Simulation summary

FrCr₅Te₈ in C2/m, monoclinic | r²SCAN+rVV10 | formation energy per atom: -0.58 eV/atom
Sr₃Al₄ in Cmcm, orthorhombic | DFT (r2SCAN) | formation energy per atom: -0.20 eV/atom
CaLa2GaO in P4/mmm | DFT (r2SCAN) | formation energy per atom: -1.51 eV/atom
Zr2RhZn16 in R3m | DFT (r2SCAN) | formation energy per atom: -0.24 eV/atom
SrCaInGa in F-43m | DFT (r2SCAN) | formation energy per atom: -0.47 eV/atom
LiCmF₄ in I4₁/a, tetragonal | DFT (r2SCAN) | formation energy per atom: -3.89 eV/atom
ordered Pd₂Sb₀.₅As₀.₅ in Cmc2₁, orthorhombic | DFT (r2SCAN) | formation energy per atom: -0.39 eV/atom
Eu2CuGe4O12 in P-1 | r²SCAN+U | formation energy per atom: -2.17 eV/atom
Pb₂NpTeO₈ in P2₁/c, monoclinic | DFT (r2SCAN) | formation energy per atom: -1.89 eV/atom
C₁₇H₁₆O₄S in Cc, monoclinic | r²SCAN+rVV10 | formation energy per atom: -0.20 eV/atom
Tl₂BiNpO₆ in Fm3̄m, cubic | DFT (r2SCAN) | formation energy per atom: -1.76 eV/atom
CaCu₂Sb₂ in P4/nmm, tetragonal | DFT (r2SCAN) | formation energy per atom: -0.43 eV/atom